{"formula": "BaSrZnP2", "sg": "Cmc2_1, no. 36", "xc": "r2SCAN+rVV10", "elastic modulus c44 [GPa]": 25.8, "elastic modulus c55 [GPa]": 38.7, "elastic modulus c66 [GPa]": 40.8}
{"formula": "HfNbN", "sg": "P3m1", "xc": "DFT (r2SCAN)", "intensity reflection coefficient at 450 nm [%]": 49, "intensity reflection coefficient at 550 nm [%]": 52, "intensity reflection coefficient at 633 nm [%]": 53, "intensity reflection coefficient at 650 nm [%]": 53}
{"formula": "Ca2Zn3Al", "sg": "Cm, no. 8", "xc": "DFT (r2SCAN)", "distance between the nearest zinc and aluminum atoms [Å]": 2.61, "minimum Zn–Zn interatomic distance [Å]": 2.61, "distance between the nearest calcium and zinc atoms [Å]": 3.07}
{"formula": "Sr2Au4ZnGe3", "sg": "P-4m2", "xc": "DFT (r2SCAN)", "spectral position of the reflectivity minimum [nm]": 650, "R_min at the reflectivity dip [%]": 51}
{"formula": "alpha-In(IO3)3", "xc": "r2SCAN shifted to the HSE06 gap", "threshold energy for direct absorption of 1 per micrometer [eV]": 5.06, "calculated blueshift of the absorption onset from the bandgap [eV]": 0.03, "threshold energy for direct absorption of 10 per micrometer [eV]": 5.19, "direct contribution to the absorption coefficient at 589 nm [per μm]": 0.00, "theoretical maximum power conversion efficiency of a 0.5 μm thick solar cell from direct absorption [%]": 0.0}
{"formula": "YGa3Al2", "sg": "P-3m1, no. 164", "xc": "DFT (r2SCAN)", "remark": "metallic, and in good metals electrons carry most of the heat", "κ_el at 300 K from the Wiedemann–Franz relation [W/(m K)]": 51, "Pugh's ductility index (B/G)": 1.50, "v_l [km s⁻¹]": 5.28, "shear sound velocity [km s⁻¹]": 3.14, "mean acoustic wave velocity [km s⁻¹]": 3.47, "Debye temperature T_D [K]": 391, "minimum phonon thermal conductivity [W/(m K)]": 0.92}
{"formula": "C8H6Cl2Cu2N4", "sg": "P2_1/c, no. 14", "xc": "r2SCAN + spin-orbit coupling", "spin-splitting energy ΔE (VB) [meV]": 0.00, "spin-splitting parameter α of the valence band [eV Å]": 0.00, "conduction band spin-splitting energy [meV]": 0.00, "CB spin-splitting coefficient α [eV Å]": 0.00}
{"formula": "Gd2(SO4)3", "sg": "R-3c", "xc": "DFT (r2SCAN)", "average volume of gadolinium atoms by Bader partitioning [Å³]": 15.1, "average volume of sulfur atoms by Bader partitioning [Å³]": 3.4, "average volume of oxygen atoms by Bader partitioning [Å³]": 17.8}
{"formula": "orthorhombic Dy2TiO5", "xc": "DFT (r2SCAN)", "mean Bader charge on dysprosium atoms [e]": 2.22, "mean Bader charge on titanium atoms [e]": 2.28, "mean Bader charge on oxygen atoms [e]": -1.34}
{"formula": "Ag6SeSCl2", "sg": "P1, no. 1", "xc": "DFT (r2SCAN)", "electric field gradient V_zz at Se [×10²¹ V/m²]": 10.3, "EFG asymmetry (Se)": 0.63, "electric field gradient V_zz at S [×10²¹ V/m²]": 3.92, "EFG asymmetry (S)": 0.24, "magnitude of C_Q(S) [MHz]": 6.58, "position of the highest-frequency peak in the sulfur NQR spectrum [MHz]": 3.32}
{"formula": "CaMg2Pt2", "sg": "I4/mmm", "xc": "DFT (r2SCAN)", "electric field gradient V_zz at Ca [×10²¹ V/m²]": 2.68, "EFG asymmetry (Ca)": 0.00, "magnitude of C_Q(Ca) [MHz]": 2.64, "position of the highest-frequency peak in the calcium NQR spectrum [MHz]": 0.566, "electric field gradient V_zz at Mg [×10²¹ V/m²]": 0.16, "EFG asymmetry (Mg)": 0.00}
{"formula": "Ba3Pt2Ga9", "sg": "Immm, no. 71", "xc": "DFT (r2SCAN)", "ΔH_f [eV per atom]": -0.57}